K₄SiGeP₄ (I222) by r²SCAN → formation energy -0.55 eV/atom